Computed values

- monoclinic zirconium(IV) oxide, Ga(Zr)–Si(Zr) pair, charge 0, spin 1/2, about C1 symmetry, nucleus: Zr with 7 O at 2.04 to 2.36 Å, 2.16 Å from the atom with the most spin: r2SCAN on HSE06 geometries (remark: a lower, rearranged state exists; the isotropic part is numerically unsure by about 3 MHz; the isotropic part lacks core polarization; in a test radical the isotropic part was over 25% off the all-electron value) isotropic ⁹¹Zr hyperfine coupling a 8.13 MHz
- the reaction BH2OC(CF3)(CHC(CF3)(O))* → hfac* + BH2* on Rh(100), hfac: hexafluoroacetylacetonate: rev-vdW-DF2 (remark: this method missed its lab check; a lower, chelated state may have been missed) activation barrier from the adsorbed reactant 0.60 eV
- amorphous phase of In-Ga-Zn-O with 10:1:1 cation stoichiometry, random atom, defectless: LAK ΔSCF on r2SCAN geometries (remark: not checked against measurements; a learned potential made the glass) core-level Zn 2p binding-energy shift (relative to its element's mean in the defect-free film, highest of 14 sites) 0.44 eV, scatter (1σ) of the core-level Zn 2p binding-energy shift (over 14 sites) 0.28 eV, core-level Zn 2p binding-energy shift (relative to its element's mean in the defect-free film, mean over the 8 sites where it's bonded to 4 O) 0.00 eV, core-level Zn 2p binding-energy shift (relative to its element's mean in the defect-free film, mean over the 6 sites where it's bonded to 5 O) -0.11 eV
- otherwise clean AlSb(110), reaction CH3* + H* → CH4(g) (recombinative desorption) at two bonded surface atoms (Al-CH3 and Sb-H), 1.61 nm² cell: rev-vdW-DF2//r2SCAN+rVV10 (remark: r2SCAN+rVV10 missed its lab check on barriers) activation barrier 1.14 eV, reverse barrier (from the adsorbed products) 1.47 eV
- polar Pca2₁ HfO2 with anion-site N at 3.12% and charge-compensating O vacancies at 1.56% of the O sites, clamping: polar-phase (111) plane at +2% biaxial strain, orientation: lowest in energy for this phase, cell: Hf32O61N2: r2SCAN+rVV10 volume per cation site 34.02 Å³, mean in-plane stress (positive if tensile) 7.2 GPa
- Zr_i in amorphous Ti35Al15N50, largest interstitial voids as initial sites, relaxed, arithmetic mean over sites: r2SCAN (remark: not checked against measurements; a learned potential made the glass; an estimate, as the glass settled further at some sites; the glass settled further at some sites) solution energy (against bulk Zr) -1.20 eV
- hydroxylated m-HfO2(-111) slab with 2.3 singly coordinated and 2.3 bridge-bonded OH groups per nm² of surface, S atom (bonded to O and Cl, and to O of the surface; accepting an H bond from O) of intact adsorbed SOCl2, at a coverage of 0.76/nm²: r2SCAN+rVV10 (remark: partly dissociated, with a bond stretched by over 18%; at best metastable, as a reacted form is lower) bond length S-O 1.45 Å, bond length S-Cl 2.33 Å, bond length S-O (to the surface) 1.62 Å, hydrogen-bond length from H to its acceptor (accepted from O) 2.60 Å, height above the adsorbate-free surface's top heavy atom 0.9 Å
- polar orthorhombic (Pca21) Hf0.5Zr0.5O2 with Si on 3.12% of the cation sites and uncompensated vacancies on 3.12% of the O sites, stress-free, one quasi-random Zr16Hf15SiO62 cell, uniform polarization reversal through the tetragonal structure: r2SCAN+rVV10 (remark: this method missed its lab check; real films switch at far lower fields) intrinsic coercive field from the path's steepest slope (forward) 8.5 MV/cm, intrinsic coercive field from the path's steepest slope (backward) 4.9 MV/cm
- aluminium nitride, Sc(Al)–Si(Al) pair, charge 0, spin 1/2, about C1 symmetry, nucleus: Si with 4 N at 1.71 to 1.79 Å, part of the defect, 3.18 Å from the atom with the most spin: HSE06 (remark: the isotropic part lacks core polarization) principal ²⁹Si hyperfine value (smallest in size) -33.7 MHz, principal ²⁹Si hyperfine value (middle in size) -34.2 MHz, principal ²⁹Si hyperfine value (largest in size) -39.3 MHz
- amorphous phase of In-Ga-Zn-O with 5:1:3 cation stoichiometry, In atom (neighbours O at 2.07, 2.10, 2.12, 2.15 and 2.29 Å; nearest metal In at 3.21 Å; 3.31 Å from the defect) at an O vacancy with one H 2.4 Å away (charge 0; as H on metal; the missing O was bonded to 2 In, 1 Ga and 1 Zn; the metals nearest to the vacant site are In at 2.0 Å, In at 2.0 Å, In at 2.6 Å, In at 3.3 Å and Ga at 3.5 Å): LAK on r2SCAN geometries (remark: a learned potential made the glass; the structure isn't a minimum in HSE06; it may ionize in a larger cell; this form is never the stable one in HSE06) net s spin on the atom (in its PAW sphere) 0.005 electrons, net p spin on the atom (in its PAW sphere) 0.000 electrons, net d spin on the atom (in its PAW sphere) 0.000 electrons
- amorphous Al2O3 on single-layer WSe2, O dangling bond (backed by one Al) (charge -1; 1.4 Å into the amorphous Al2O3 from the interface; nearest its centre are O at 0.0 Å, H at 1.6 Å and Al at 1.7 Å) in a stack: PBEsol on HSE06+D3(BJ) geometries (remark: atoms' shifts narrowly missed their lab check; one small model of the interface; includes a wider rearrangement of the stack; a bond of the stack has broken) initial-state O 1s binding-energy shift caused by the defect (one atom 3.0 Å from the defect's centre, the lower in value of 2 sorts there) -0.54 eV, initial-state O 1s binding-energy shift caused by the defect (one atom 3.0 Å from the defect's centre, the higher in value of 2 sorts there) -0.05 eV, initial-state Al 2p binding-energy shift caused by the defect (one atom 3.1 Å from the defect's centre) -0.25 eV, initial-state O 1s binding-energy shift caused by the defect (one atom 3.3 Å from the defect's centre) -0.19 eV, initial-state Al 2p binding-energy shift caused by the defect (one atom 3.3 Å from the defect's centre) -0.56 eV, initial-state Se 3d binding-energy shift caused by the defect (mean over 2 atoms 3.4 Å from the defect's centre) -0.17 eV
- Co(CH2CHCH2)(CO)3 + SiH(CH3)3 → CoH(CO)3 + Si(CH2CHCH2)(CH3)3 ligand-exchange transition state in the gas phase, reaction path with 2S+1 = 1: ωB97X-D3(BJ) magnitude of the imaginary frequency 200 cm-1, Co-Si distance (additional bond between the two reactants) 2.48 Å, Co-Si Mayer bond order (additional bond between the two reactants) 0.40, total Hirshfeld charge on the first reactant's atoms -0.02 e